| crystal | space group | theory | volume [A^3/atom] |
|---|---|---|---|
| InAlTeSe | No. 160 | optB86b-vdW | 30.1 |
| ZrMoN2 | Pnma | DFT (r2SCAN) | 11.0 |
| HoTi₂Al | No. 2 | DFT (r2SCAN) | 19.9 |
| RhOSe | No. 147 | r2SCAN+rVV10 | 15.8 |